Calculated properties

HISS gives an interstitial iridium atom ($\mathrm{Ir_{i}}$) in α-quartz O$_2$Si (space group P3$_2$21, no. 154) (total magnetic moment 0 μB for q = -1 and 1 μB for q = -2, metastable configuration at q = -2) (remark: one vibration describes it poorly; from an extrapolated curve; such values missed their lab check) a S (q = -2, from the q = -1 geometry) of 110.

HSE gives a germanium self-interstitial ($\mathrm{Ge_{i}}$) in Ge (spin magnetic moments of 0 and 1 μB in charge states +2 and +1, respectively) (remark: one charge is never the lowest (negative U); one vibration describes it poorly; from an extrapolated curve; such values missed their lab check) a S (q = +1, from the q = +2 geometry) of 44.

DD-r2SCAN gives an interstitial hydrogen atom ($\mathrm{H_{i}}$) in 4H-CSi (spin magnetic moments of 0 and 1 μB in charge states +1 and 0, respectively) (remark: one charge is never the lowest (negative U); one vibration describes it poorly; such values missed their lab check) a S (q = +1, from the q = 0 geometry) of 17, an effective phonon energy ħΩ in charge state +1, along the +1/0 configuration coordinate of 153 meV and an effective phonon energy ħΩ in charge state 0, along the +1/0 configuration coordinate of 73 meV.

r²SCAN predicts that a hafnium vacancy (VHf) in HfO$_2$ (space group Pca2$_1$, no. 29) (spin magnetic moments of 0 and 1 μB in charge states 0 and -1, respectively) (remark: the same atoms are lower as another defect; a lower electronic state was found; one vibration describes it poorly; such values missed their lab check) has a S (q = 0, from the q = -1 geometry) of 19, an effective phonon energy ħΩ in charge state 0, along the 0/-1 configuration coordinate of 70 meV, a S (q = -1, from the q = 0 geometry) of 120 and an effective phonon energy ħΩ in charge state -1, along the 0/-1 configuration coordinate of 31 meV.

HISS predicts that an interstitial rhodium atom ($\mathrm{Rh_{i}}$) in α-Al$_2$O$_3$ (spin magnetic moments of 1 and 0 μB in charge states 0 and -1, respectively) (remark: one vibration describes it poorly; such values missed their lab check) has a S (q = 0, from the q = -1 geometry) of 83, an effective phonon energy ħΩ in charge state 0, along the 0/-1 configuration coordinate of 23 meV, a S (q = -1, from the q = 0 geometry) of 58, an effective phonon energy ħΩ in charge state -1, along the 0/-1 configuration coordinate of 29 meV, an emission FWHM at 0 K for electron capture in charge state 0 of 0.50 eV and a PL band width W(0 K) for hole capture by the -1 state of 0.56 eV.

DD-r2SCAN predicts that sulfur on the oxygen site (SO) in bixbyite In$_2$O$_3$ (spin magnetic moments of 0 and 1 μB in charge states +6 and +5, respectively) (remark: it has rearranged away from the named sites; the same atoms are lower as another defect; a lower electronic state was found; one charge is never the lowest (negative U); an unsure charge correction; one vibration describes it poorly; from an extrapolated curve; such values missed their lab check) has a S (q = +5, from the q = +6 geometry) of 83.

HSE predicts that a zirconium vacancy (VZr) in ordered Hf$_{0.5}$Zr$_{0.5}$O$_2$ (space group Pc, no. 7) (spin magnetic moments of 0 and 1 μB in charge states 0 and -1, respectively) (remark: the same atoms are lower as another defect; a lower electronic state was found; one vibration describes it poorly; from an extrapolated curve; such values missed their lab check) has a S (q = -1, from the q = 0 geometry) of 130.

HSE gives an interstitial fluorine atom ($\mathrm{F_{i}}$) in GaN (spin magnetic moments of 0 and 1 μB in charge states +1 and 0, respectively) (remark: one charge is never the lowest (negative U); one vibration describes it poorly; from an extrapolated curve; such values missed their lab check) a S (q = +1, from the q = 0 geometry) of 47 and a S (q = 0, from the q = +1 geometry) of 110.